Simulation summary

[r²SCAN+rVV10] clean AlN(10-10) surface, surface N atom (bonded to 3 Al, and to Zn of the adsorbate; level with the adsorbate-free surface's top heavy atom) beside the adsorbed product of the step ZnEt2 → ZnEt* + Et*, coverage = 1.08/nm2 (remark: the product may have lower forms): d_min(N–Al) = 1.86 Å, largest bonded N–Al distance = 1.91 Å, d(N–Zn_ads) = 1.87 Å